Calculated properties

Within r²SCAN, MgRh5Al6 (space group Immm) is found to have an interband part of Im ε(ω) at a photon energy of 0.5 eV of 52, an interband part of Im ε(ω) at a photon energy of 0.75 eV of 48, an interband part of Im ε(ω) at a photon energy of 1 eV of 45, an interband part of Im ε(ω) at a photon energy of 1.25 eV of 31, an interband part of Im ε(ω) at a photon energy of 1.5 eV of 18 and an interband part of Im ε(ω) at a photon energy of 2 eV of 9.7. Bi (space group Im$\bar{3}$m) was studied in r2SCAN+rVV10, where its interband part of Im ε(ω) at a photon energy of 0.5 eV equals 11, its interband part of Im ε(ω) at a photon energy of 0.75 eV equals 15, its interband part of Im ε(ω) at a photon energy of 1 eV equals 24, its interband part of Im ε(ω) at a photon energy of 1.25 eV equals 24, its interband part of Im ε(ω) at a photon energy of 1.5 eV equals 18 and its interband part of Im ε(ω) at a photon energy of 2 eV equals 18. Within r²SCAN, InMg$_2$La$_8$ (space group C2/m) is found to have an interband part of Im ε(ω) at a photon energy of 0.5 eV of 90, an interband part of Im ε(ω) at a photon energy of 0.75 eV of 60, an interband part of Im ε(ω) at a photon energy of 1 eV of 45, an interband part of Im ε(ω) at a photon energy of 1.25 eV of 38, an interband part of Im ε(ω) at a photon energy of 1.5 eV of 32 and an interband part of Im ε(ω) at a photon energy of 2 eV of 22. Within r²SCAN, ScAl2Ge (space group I4/mmm) is found to have an interband part of Im ε(ω) at a photon energy of 3 eV of 21 and an interband part of Im ε(ω) at a photon energy of 5 eV of 9.8. AgPt$_4$Eu (space group F$\bar{4}$3m) was studied in r²SCAN, where its interband part of Im ε(ω) at a photon energy of 0.5 eV equals 94, its interband part of Im ε(ω) at a photon energy of 0.75 eV equals 55, its interband part of Im ε(ω) at a photon energy of 1 eV equals 34, its interband part of Im ε(ω) at a photon energy of 1.25 eV equals 30, its interband part of Im ε(ω) at a photon energy of 1.5 eV equals 30 and its interband part of Im ε(ω) at a photon energy of 2 eV equals 16. Pt$_2$Rh$_5$Mo$_2$ (space group C2/m) was studied in r²SCAN, where its interband part of Im ε(ω) at a photon energy of 0.5 eV equals 180, its interband part of Im ε(ω) at a photon energy of 0.75 eV equals 120, its interband part of Im ε(ω) at a photon energy of 1 eV equals 96, its interband part of Im ε(ω) at a photon energy of 1.25 eV equals 76, its interband part of Im ε(ω) at a photon energy of 1.5 eV equals 60 and its interband part of Im ε(ω) at a photon energy of 2 eV equals 45. Sc$_6$Ge$_2$AsTe$_3$ (space group C2/m) was studied in r²SCAN, where its interband part of Im ε(ω) at a photon energy of 3 eV equals 12 and its interband part of Im ε(ω) at a photon energy of 5 eV equals 8.3. Within r²SCAN, Co$_2$HfMg (space group P4/mmm) is found to have an interband part of Im ε(ω) at a photon energy of 3 eV of 15 and an interband part of Im ε(ω) at a photon energy of 5 eV of 9.5. Sr2Pt2Sn (space group Immm) was studied in r²SCAN, where its interband part of Im ε(ω) at a photon energy of 3 eV equals 9.8 and its interband part of Im ε(ω) at a photon energy of 5 eV equals 5.9. WRh2Pd4 (space group C2/m) was studied in r²SCAN, where its interband part of Im ε(ω) at a photon energy of 0.5 eV equals 150, its interband part of Im ε(ω) at a photon energy of 0.75 eV equals 92, its interband part of Im ε(ω) at a photon energy of 1 eV equals 75, its interband part of Im ε(ω) at a photon energy of 1.25 eV equals 61, its interband part of Im ε(ω) at a photon energy of 1.5 eV equals 44 and its interband part of Im ε(ω) at a photon energy of 2 eV equals 37. Within r²SCAN, Tl$_2$Ba (space group P6$_3$/mmc) is found to have an interband part of Im ε(ω) at a photon energy of 3 eV of 13 and an interband part of Im ε(ω) at a photon energy of 5 eV of 3.9. Within r²SCAN, Zn$_3$NbZr$_4$ (space group P4/mmm) is found to have an interband part of Im ε(ω) at a photon energy of 3 eV of 17 and an interband part of Im ε(ω) at a photon energy of 5 eV of 8.9. Bi$_2$Y$_4$TeSe (space group P2/m) was studied in r2SCAN+rVV10, where its interband part of Im ε(ω) at a photon energy of 3 eV equals 10 and its interband part of Im ε(ω) at a photon energy of 5 eV equals 8.9. Within r²SCAN, MgNaRb$_2$F$_6$ (space group Fm$\bar{3}$m) is found to have an interband part of Im ε(ω) at a photon energy of 0.5 eV of 2.7, an interband part of Im ε(ω) at a photon energy of 0.75 eV of 0.89, an interband part of Im ε(ω) at a photon energy of 1 eV of 0.32, an interband part of Im ε(ω) at a photon energy of 1.25 eV of 0.11, an interband part of Im ε(ω) at a photon energy of 1.5 eV of 0.63 and an interband part of Im ε(ω) at a photon energy of 2 eV of 0.02. Al$_2$Ni (space group I4/mmm) was studied in r²SCAN, where its interband part of Im ε(ω) at a photon energy of 0.5 eV equals 37, its interband part of Im ε(ω) at a photon energy of 0.75 eV equals 23, its interband part of Im ε(ω) at a photon energy of 1 eV equals 10, its interband part of Im ε(ω) at a photon energy of 1.25 eV equals 11, its interband part of Im ε(ω) at a photon energy of 1.5 eV equals 11 and its interband part of Im ε(ω) at a photon energy of 2 eV equals 11. Within r²SCAN, Hf4GaSi3 (space group Pmm2) is found to have an interband part of Im ε(ω) at a photon energy of 0.5 eV of 46, an interband part of Im ε(ω) at a photon energy of 0.75 eV of 37, an interband part of Im ε(ω) at a photon energy of 1 eV of 31, an interband part of Im ε(ω) at a photon energy of 1.25 eV of 27, an interband part of Im ε(ω) at a photon energy of 1.5 eV of 22 and an interband part of Im ε(ω) at a photon energy of 2 eV of 19.